Calculated properties

ZnWN2 (P63/mmc), (11-20) surface, 4.3 Å film by PET-OMat-S (machine-learned potential) => surface formation energy 2.07 J/m^2
HfPtPdCu (I-4m2), (100)-oriented surface, 9.9 Å film by PET-MAD-S 1.6 (machine-learned potential) => surface formation energy 2.17 J/m^2
rock salt PbTe, (110)-oriented surface, 9.1 Å film by DFT-r2SCAN => surface formation energy 0.27 J/m^2
NaGaAs (C2/m), (001) surface, 21.3 Å film by rVV10 (remark: doubtful: it includes the strain energy of another functional's geometry) => surface formation energy 0.33 J/m^2
La3NiCu3 (C2/m), (001) surface, 14.5 Å film by vdW-DF (remark: doubtful: it includes the strain energy of another functional's geometry) => surface formation energy 1.08 J/m^2
Pb5CdS6 (C2/m), (010) surface, 18.5 Å film by MACE-MPA-0 (machine-learned potential) => surface formation energy 0.28 J/m^2
Hf3P (Cmcm), (010) surface, 15.4 Å film by PET-MAD-S 1.6 (machine-learned potential) => surface formation energy 2.07 J/m^2
CaLaZn (I4mm), (110)-oriented surface, 5.1 Å film by SevenNet-l3i5 (machine-learned potential) => surface formation energy 0.41 J/m^2
ScTaCo2Bi2 (Pmn2_1), (100)-oriented surface, 6.4 Å film by DFT-HSE06 (remark: doubtful: it includes the strain energy of another functional's geometry) => surface formation energy 1.61 J/m^2
HfTa2NbN4 (P3m1), (11-20)-oriented surface, 6.0 Å film by DFT (LDA) (remark: doubtful: it includes the strain energy of another functional's geometry) => surface formation energy 3.12 J/m^2
Cs2AgFeCl6 (Fm-3m), (110) surface, 14.3 Å film by MACE-MPA-0 (machine-learned potential) (remark: not the ground state) => surface formation energy 0.14 J/m^2
ordered Ta0.5Nb0.5W (Fm-3m), (110)-oriented surface, 11.3 Å film by DFT (LDA) (remark: doubtful: it includes the strain energy of another functional's geometry) => surface formation energy 3.18 J/m^2
Fe2TlSe2 (I4/mmm), (100)-oriented surface, 5.4 Å film by DFT-PBEsol => surface formation energy 0.74 J/m^2
HfZr5N5 (C2/m), (100)-oriented surface, 4.8 Å film by BEEF-vdW (remark: doubtful: it includes the strain energy of another functional's geometry) => surface formation energy 2.81 J/m^2
Au2Cu (I4/mmm), (001)-oriented surface, 22.9 Å film by DFT-PBEsol => surface formation energy 0.98 J/m^2
PtNi3 (C2/m), (010)-oriented surface, 3.9 Å film by DFT-HSE06 (remark: doubtful: it includes the strain energy of another functional's geometry) => surface formation energy 1.88 J/m^2
ScIrCoSn (F-43m), (110) surface, 4.4 Å film by DFT-PBEsol => surface formation energy 1.44 J/m^2
EuAl2Ge2 (P-3m1), (11-20)-oriented surface, 8.4 Å film by DFT-PBEsol => surface formation energy 0.98 J/m^2
Mg2CuAl (P4mm), (110)-oriented surface, 8.5 Å film by r2SCAN+rVV10 (remark: doubtful: it includes the strain energy of another functional's geometry) => surface formation energy 1.03 J/m^2
ordered In0.5Al0.5P0.5Sb0.5 (P2_1/m), (010)-oriented surface, 9.9 Å film by DFT (LDA) (remark: doubtful: it includes the strain energy of another functional's geometry) => surface formation energy 0.52 J/m^2
MoGeO2 (R-3m), (11-20) surface, 8.4 Å film by r2SCAN+rVV10 => surface formation energy 1.33 J/m^2
Cr3C (Pnma), (001)-oriented surface, 4.5 Å film by MACE-MPA-0 (machine-learned potential) => surface formation energy 3.03 J/m^2
Rh2Pd (I4/mmm), (100)-oriented surface, 6.7 Å film by SOGGA (remark: doubtful: it includes the strain energy of another functional's geometry) => surface formation energy 2.68 J/m^2
W2Mo8Cr (C2/m), (001)-oriented surface, 13.4 Å film by HSE12 (remark: doubtful: it includes the strain energy of another functional's geometry) => surface formation energy 4.04 J/m^2
CoGa2Al6 (Immm), (110)-oriented surface, 13.5 Å film by DFT-r2SCAN => surface formation energy 1.04 J/m^2
Sr3Ga4 (Immm), (100)-oriented surface, 10.7 Å film by SOGGA (remark: doubtful: it includes the strain energy of another functional's geometry) => surface formation energy 0.88 J/m^2
BaPt2Zn2 (I4/mmm), (100)-oriented surface, 8.6 Å film by HSE12s (remark: doubtful: it includes the strain energy of another functional's geometry) => surface formation energy 0.91 J/m^2
Ge2Sb2SeTe4 (Cm), (010)-oriented surface, 11.8 Å film by DFT-PBEsol => surface formation energy 0.22 J/m^2
MgPbSnSe3 (P3m1), (11-20)-oriented surface, 6.2 Å film by SevenNet-0 (machine-learned potential) => surface formation energy 0.36 J/m^2
BaSO4 (Pnma), (001)-oriented surface, 10.7 Å film by PBEsol+D3(BJ) (remark: doubtful: it includes the strain energy of another functional's geometry) => surface formation energy 0.57 J/m^2
Sc5TiIn6 (Immm), (001)-oriented surface, 13.3 Å film by DFT-PBEsol => surface formation energy 1.07 J/m^2
YbVO4 (I41/amd), (100) surface, 3.5 Å film by DFT-r2SCAN (remark: doubtful: the reference from which the result counts may be unsound) => surface formation energy 0.67 J/m^2